[r²SCAN] In2O3 with an amorphous structure, O atom (bonded to 3 In; 2.98 Å from the defect) at an O vacancy holding two H (charge +2; as one H on metal and a hydroxyl; the missing O was bonded to 4 In; nearest metals In at 2.0 Å, In at 2.1 Å, In at 2.7 Å, In at 2.8 Å and In at 3.8 Å) (remark: not checked against measurements; a learned potential made the glass; without the cell's charged background, about 0.2 eV higher per unit of positive charge; with the core hole its sign may differ): initial-state O 1s core-level binding energy shift relative to the O average in the defect-free film = -0.51 eV, O 1s binding energy shift in the initial-state approximation, relative to the same atom without the defect = 0.05 eV
[r²SCAN+rVV10] initially bare amorphous HfO2, after adsorbing 15.1 HF per nm², reaction HF(g) → HF(surface, split or whole), 1.20 nm² cell (remark: not checked against measurements; a rebuilt layer, which a real surface needn't reach; one patch of a glass that a learned potential made): ΔEr averaged over coverage from 0 to this value = -1.40 eV, average reaction energy from 10.0 per nm² to this coverage = -1.04 eV
[PBEsol ΔSCF on r²SCAN+rVV10 geometries] α-cristobalite SiO2(101) with 4.9 Si-CH3 per nm², surface Si atom (bonded to 3 O, and to C of the adsorbate; 2.3 Å below the adsorbate-free surface's top heavy atom) beside reacted CO (turned into C2H3O (with CH3 from the slab, on Si)), coverage 0.61 per nm² (remark: its lab check passed, but had no case like this; other products may be lower): Si 2p3/2 core ionization energy (relative to the vacuum level of the surface with no adsorbate, calibrated using one experimental peak) = 106.90 eV, Si 2p3/2 core-level shift with respect to the substrate line = -0.32 eV
[RPBE//rev-vdW-DF2] Al(iPr-amd) adsorbed on Al/Co-terminated CoAl(110), iPr-amd: N,N'-diisopropylacetamidinate (remark: the same calculation in rev-vdW-DF2 missed its lab check): E_f (vs. Al(s), CH4(g), NH3(g), H2(g)) = 6.50 eV